[rev-vdW-DF2//r2SCAN+rVV10] Si(100)-(2×1) with mixed OH/H termination, one OH and one H on every dimer, all OH on a common side of the row, etch step (*Si)2(*SiH)Si(OH) + HF(g) → (*Si)2(*SiH)SiF + H2O(g) (HF replacing OH), surface area of 1.18 nm² per cell (remark: not checked against measurements): adsorption energy before reaction (negative if bound) = -0.70 eV, reaction energy from the separated reactants to the separated products = -0.33 eV, energy of the adsorbed product state with respect to the separated reactants = -0.70 eV, desorption energy of the gaseous reaction product = 0.37 eV
[rev-vdW-DF2//r2SCAN+rVV10] SiO₂(101) (α-cristobalite, 4.9 single silanols/nm²), reaction O-H* + BMe3 → O-BMe2* + CH4 (first ligand exchange), in-plane supercell area of 1.63 nm² (remark: not checked against measurements): reactant adsorption energy (negative if bound) = -0.36 eV, reaction energy from separated reactants to separated products = -1.49 eV, pre-desorption reaction energy E_rxn (vs. separated reactants) = -1.62 eV, ΔE for desorption of the volatile product = 0.13 eV